Ru₅Ge₂Si₃ in P2/m
functional: PBEsol
average distance from the Ru site to its first coordination shell: 2.705 Å